{"compound": "hexagonal La2O3", "space_group": "P-3m1", "system": "pair made of a F-for-O substitution and a vacant La site, charge -3, spin 1/2, on the O site with 4 La at a mean 2.39 Å, about Cs symmetry, nucleus: O with 4 La at 2.33 to 2.43 Å, 2.43 Å from the atom with the most spin, mean of 2 alike", "method": "PBEsol on HSE06 geometries", "isotropic ¹⁷O hyperfine coupling a [MHz]": -0.05, "axial ¹⁷O hyperfine coupling b (A∥ = a + 2b) [MHz]": -2.80, "quadrupole coupling eQVzz/h of ¹⁷O [MHz]": 0.83, "net spin on the atom (in its Voronoi cell) [electrons]": 0.058}
{"compound": "alpha-Al2O3", "system": "Ni-for-Al substitution, charge 0, spin 1/2, about C1 symmetry, nucleus: O with 3 Al at 1.85 to 1.96 Å and 1 Ni at 1.98 Å, 1.98 Å from the atom with the most spin", "method": "HSE06", "isotropic ¹⁷O hyperfine coupling a [MHz]": -33.9, "axial ¹⁷O hyperfine coupling b (A∥ = a + 2b) [MHz]": -8.35, "quadrupole coupling eQVzz/h of ¹⁷O [MHz]": 2.66, "field-gradient asymmetry η": 0.80, "net spin on the atom (in its Voronoi cell) [electrons]": 0.040, "net s spin on the atom (in its PAW sphere) [electrons]": 0.004}
{"compound": "ferroelectric orthorhombic HfO2", "system": "Sc-for-Hf substitution, charge +1, spin 1, about C1 symmetry, nucleus: O with 3 Hf at 2.02 to 2.22 Å, 2.57 Å from the atom with the most spin", "method": "HSE06", "remark": "a lower, rearranged state exists; the electron may be partly the host's own", "isotropic ¹⁷O hyperfine coupling a [MHz]": -7.17, "axial ¹⁷O hyperfine coupling b (A∥ = a + 2b) [MHz]": -7.43, "quadrupole coupling eQVzz/h of ¹⁷O [MHz]": 2.08, "field-gradient asymmetry η": 0.74, "net spin on the atom (in its Voronoi cell) [electrons]": 0.085, "net s spin on the atom (in its PAW sphere) [electrons]": 0.002}
{"compound": "bixbyite In2O3", "space_group": "Ia-3", "system": "Ga on In's site next to interstitial F, charge 0, spin 1/2, on the In site with 6 O at a mean 2.18 Å, about C1 symmetry, nucleus: O with 1 Ga at 1.95 Å and 2 In at 2.24 to 2.32 Å, with the most spin", "method": "DD-PBE0 on HSE06 geometries", "isotropic ¹⁷O hyperfine coupling a [MHz]": -51.2, "axial ¹⁷O hyperfine coupling b (A∥ = a + 2b) [MHz]": -127, "quadrupole coupling eQVzz/h of ¹⁷O [MHz]": -12.8, "net spin on the atom (in its Voronoi cell) [electrons]": 0.840}